HSE06 (partly with r2SCAN force constants) + T-matrix and Boltzmann transport gives Ga incorporated on the Al sublattice in corundum (Al2O3) (1E20 defects/cm3 of charge -2, Ga relaxes away from the ideal site, no phonon scattering by carriers, direction-averaged) (remark: the same calculation in r2SCAN missed its lab check on dopants that give free carriers; may not be converged in the phonon mesh) a lattice thermal conductivity at 300 K (with only the defect's mass change) of 32.7 W/(m K). r2SCAN predicts that Sn incorporated on the Hf sublattice in monoclinic HfO2 in P21/c (most stable geometry for each charge state) (remark: not checked against measurements) has a lowest principal value of the elastic dipole (positive if it expands the crystal) (charge 0) of -1.8 eV, a middle principal value of the elastic dipole (positive if it expands the crystal) (charge 0) of 0.0 eV and a highest principal value of the elastic dipole (positive if it expands the crystal) (charge 0) of 2.4 eV. r2SCAN-D4//ωB97X-D3(BJ) predicts that the gas-phase dissociative ionization e⁻ + AsHMe → AsMe⁺ + H + 2 e⁻ (remark: not checked against measurements) has a thermochemical threshold energy at 0 K of 11.58 eV. PBEsol gives RP-phase Sr2TiO4 with 4 Pb_Sr per 4 f.u. (lowest arrangement found, stress-free, space group P21/m, the ideal Ruddlesden-Popper cell's axes a ≤ b) (remark: the same calculation in r2SCAN+rVV10 missed its lab check) a soft-mode frequency along a of 144 cm-1, a soft-mode frequency along b of 116 cm-1, a soft-mode frequency along c of 184 cm-1, a soft-mode share of the ionic permittivity along a of 0.54, a soft-mode share of the ionic permittivity along b of 0.15 and a soft-mode share of the ionic permittivity along c of 0.44. B2GP-PLYP-D3(BJ)//ωB97X-D3(BJ) gives the gas-phase dissociative electron attachment e⁻ + TaCl4(OMe) → TaCl3(OMe)⁻ + Cl (remark: not checked against measurements) a thermochemical threshold energy at 0 K of 2.53 eV. r2SCAN-D4//ωB97X-D3(BJ) gives the gas-phase dissociative ionization e⁻ + AlH2(OSiMe3) → AlH(OSiMe3)⁺ (rearranged) + H + 2 e⁻ (remark: not checked against measurements) a thermochemical threshold energy at 0 K of 9.89 eV. HSE06 gives N_O defect near the interface between amorphous Al2O3 and the amorphous InGaZnO4 beneath it (2.7 Å into the a-InGaZnO4 from interface 2) (remark: one site in one model; shallow levels aren't counted; includes a wider rearrangement of the stack) a stable charge with the Fermi level at the VBM of amorphous InGaZnO4 of 3 e and a stable charge with the Fermi level at the CBM of amorphous InGaZnO4 of -1 e. HISS gives interstitial H in amorphous InGaZnO4 of low density (5.24 g/cm³) (remark: a learned potential made the glass; leaves out levels buried in the valence band) a standard deviation over sites of the filled Kohn-Sham level of H (charge -1) of 0.25 eV. r2SCAN predicts that TiAl3-type HfGa3 (r2SCAN-relaxed structure) has a ballistic conductance per area (across the (001) plane) of 0.463 ×10¹⁵ S/m², a ballistic conductance per area (across the (100) plane) of 0.526 ×10¹⁵ S/m², a ballistic conductance per area (across the (110) plane) of 0.480 ×10¹⁵ S/m², a ballistic conductance per area (across the (101) plane) of 0.525 ×10¹⁵ S/m² and a ballistic conductance per area (across the (111) plane) of 0.484 ×10¹⁵ S/m². CCSD(T) with measured sublimation enthalpies predicts that the reaction Ru(acac)2(CO)2(g) + 3 HCHO(g) → Ru(s) + 3 C2H2(g) + 9 CO(g) + 7 H2(g) (acac: acetylacetonate) has a reaction enthalpy at 298 K of 11.40 eV. LC-ωPBE-D3(BJ)/SMD//B3LYP-D4 predicts that aqueous-phase scission of the silicon–nitrogen bond in Si(NH2)3-NHBH2 (a molecular model for SiBN) by the HF2⁻ ion (3 additional explicit water molecules, 1 M etchant, associative pathway, not the lowest path found) (remark: this method missed its lab check; ωB97M-V's Si-N barriers are far below those from measured etch rates) has a Gibbs energy barrier at 25 °C (largest rise from the reactants or any minimum reached first) of 98.3 kJ/mol. transition-state theory on r2SCAN+rVV10 gives the reaction Mo(CO)6 → Mo(CO)5* + CO at a full inhibitor layer of pivalic acid (bound by tBuCOOH + NH2* → C5H9O2* + NH3; 3.4 per nm²) on amorphous Si3N4 surface with 4.3 NH2 nm⁻² and 4.3 NH nm⁻² (cell footprint 1.16 nm², gas pressure set to 10 Pa) (remark: not checked against measurements; from a constrained structure, not a true saddle; its edge-sharing tetrahedra may be unusually reactive; one patch of a glass that a learned potential made; the final products' energy is unknown; the slab has a lower form; with estimated vibrations) a log10 of the net rate per site in s⁻¹, ignoring competing reactions (150 °C) of -66.6, a log10 of the net rate per site in s⁻¹, ignoring competing reactions (250 °C) of -53.9 and a log10 of the net rate per site in s⁻¹, ignoring competing reactions (350 °C) of -45.3. scalar-relativistic LDA gives an isolated system of one neutral fluorine atom and one neutral scandium atom (lowest electronic state obtained, classical binary collision, repulsive part of the potential only, energy in the centre-of-mass frame) (remark: not checked against measurements) a momentum-transfer cross section (at 100 eV) of 2.14 Å², a momentum-transfer cross section (at 300 eV) of 1.26 Å², a momentum-transfer cross section (at 1000 eV) of 0.608 Å² and a momentum-transfer cross section (at 3000 eV) of 0.248 Å². HSE06 gives the H interstitial complexed with a vacant Si site in α-quartz SiO2 (charge 0, spin 1/2, about C1 symmetry, nucleus: O with 1 O at 1.33 Å and 1 Si at 1.71 Å, part of the defect, 1.33 Å from the atom with the most spin) a net p spin on the atom (in its PAW sphere) of 0.207 electrons. HSE06 predicts that w-AlN:B with B at 25% of cation sites (relaxed lattice parameters and positions (zero stress), one Al36B12N48 SQS, no configurational averaging) has a longitudinal sound speed along c at open circuit of 11.25 km/s. HSE06 on r2SCAN geometries predicts that a Ga atom (bonded to 5 O; to 6 O without the defect; 2.78 Å from the defect) at interstitial H (charge +1; as a hydroxyl; nearest metals Ga at 2.5 Å, Ga at 2.7 Å, Ga at 2.8 Å, Ga at 2.8 Å and Ga at 2.8 Å) in amorphous Ga2O3 (remark: such values missed their lab check; a learned potential made the glass) has a quadrupole coupling C_Q of ⁷¹Ga of 18.7 MHz. r2SCAN-D4//ωB97X-D3(BJ) gives the OH⁺ + ZnCl + 2e⁻ fragmentation channel of gas-phase ZnCl(OH) under electron impact (remark: not checked against measurements) a thermochemical threshold energy at 0 K of 17.02 eV. r2SCAN+rVV10//rev-vdW-DF2 predicts that CH2OH adsorbate on RuAl(100), Al-terminated (remark: the same calculation in rev-vdW-DF2 missed its lab check) has a formation energy (against CH4(g), H2O(g) and H2(g)) of 0.68 eV. r2SCAN-D4//ωB97X-D3(BJ) predicts that dissociative electron capture by gaseous PFCl2 to give PFCl + Cl⁻ (remark: not checked against measurements) has a thermochemical threshold energy at 0 K of -0.12 eV. ωB97X-D3(BJ) gives gaseous WF5(NCO)⁺ (doublet, cation of: pentafluoro(isocyanato)tungsten) a highest Hirshfeld spin population on one F atom of 0.02 and a Hirshfeld spin population on the isocyanato ligand of 0.96. RPBE//rev-vdW-DF2 gives the reaction Ir(C2H4)2(acac)(g) + 47/2 O3(g) → Ir(s) + 9 CO2(g) + 47/2 O2(g) + 15/2 H2O(g) (acac: acetylacetonate) (remark: this method missed its lab check, putting depositions too far uphill) an electronic reaction energy of -83.76 eV, a reaction free energy with each gas at 1 bar (200 °C) of -94.05 eV, a reaction free energy with each gas at 1 bar (300 °C) of -96.27 eV and a reaction free energy with each gas at 1 bar (400 °C) of -98.43 eV. r2SCAN gives w-ZnO (stress-free, uniform polarization reversal through the layered hexagonal structure) (remark: the same calculation in r2SCAN+rVV10 missed its lab check; real films switch at far lower fields) an intrinsic coercive field from the path's steepest slope (forward) of 19.4 MV/cm and an intrinsic coercive field from the path's steepest slope (backward) of 19.4 MV/cm. ωB97M-V/SMD//B3LYP-D4 with no outer waters predicts that the [Al(H3SiO4)(OH)(H2O)4]⁺ cation in water (octahedral, singlet, ligand bound by 1 O, protonated at O ×3; ligand, in any protonation state: silicate) has an intrinsic atomic orbital charge on Al of 1.48 e, an intrinsic atomic orbital charge on the H3SiO4 ligand of -0.56 e, a mean intrinsic atomic orbital charge per water ligand of 0.18 e, an intrinsic atomic orbital charge on the hydroxide ligand of -0.63 e and an intrinsic atomic orbital charge on the most positive H of 0.444 e. r2SCAN gives Se incorporated on the N sublattice in 2H-AlN (charge state +1) a displacement of Se from the lattice site of 0.10 Å.